{"formula": "rhombohedral Ti2V2C3N", "sg": "No. 166", "xc": "SevenNet-l3i5 (machine-learned potential)", "remark": "without LO-TO splitting", "highest Γ-point phonon frequency [cm-1]": 690}
{"formula": "(100)-oriented monoclinic Ca2Pd2Bi surface", "sg": "No. 15", "case": "4.9 Å film", "xc": "r2SCAN+SOC", "calculated band-gap energy [eV]": 0.00}
{"formula": "tetragonal Fe2RhAu", "sg": "No. 123", "case": "neutral Au vacancy defect, 32-atom cell", "xc": "PBEsol+DMFT", "largest local d moment surviving at long times in the paramagnet [Bohr magnetons]": 2.632, "max. d-shell μ_inst [Bohr magnetons]": 2.837}
{"formula": "(11-20)-oriented rhombohedral KCrSeTe surface", "sg": "No. 160", "case": "7.9 Å film", "xc": "HSE06", "magnetic moment [μB per atom]": 0.75}
{"formula": "Pb5Se2Te3", "sg": "R-3m", "case": "(11-20) surface, 4.5 Å film", "xc": "PBEsol", "surface energy [J m-2]": 0.26}
{"formula": "heazlewoodite (Ni3S2)", "case": "(0001) surface plane, 4.7 Å film", "xc": "r2SCAN", "surface energy [J m-2]": 1.44}
{"formula": "LaHfAu2Ga2", "sg": "P-6m2", "case": "(11-20) surface, 8.9 Å film", "xc": "HSE06", "WF [eV]": 4.25}
{"formula": "trigonal HfMoSi", "sg": "No. 157", "case": "Ta at the Mo position, 1 in 9", "xc": "PET-OMAD-S (machine-learned potential)", "energy of substitution [eV]": 0.26}